At the rev-vdW-DF2 level, the reaction HCOOH* → CHOH* + O* on Mo(110) precovered with 2.7 CH2CHCH2 per nm² (1.12 nm² cell) (remark: this method missed its lab check on clean surfaces' barriers; any barrier to entering the layer is left out) shows an apparent activation barrier, referenced to the gas-phase reactant of -1.08 eV. At the optB88-vdW//rev-vdW-DF2 level, N2H4* → 2 NH2* on Cp-precovered Rh(111) (1.9 Cp/nm²) (1.57 nm² cell) (remark: the same calculation in rev-vdW-DF2 missed its lab check on clean surfaces' barriers; any barrier to entering the layer is left out) shows an apparent activation barrier, referenced to the gas-phase reactant of -0.83 eV.